Computed values

Cd2NbSbO7 [Imma] by harmonic phonons in HSE06 (as a correction to r2SCAN's) => HSE06 frequency of the softest zone-centre optic mode (negative when imaginary) -77 cm^-1, maximum HSE06 phonon frequency at Γ (no NAC) 909 cm^-1, minimum phonon frequency over cell-doubling q-points from HSE06 (negative values denote imaginary frequencies) -63 cm^-1, largest imaginary phonon frequency (HSE06, given as negative, 0 if none) -77 cm^-1, maximum phonon frequency (HSE06) 922 cm^-1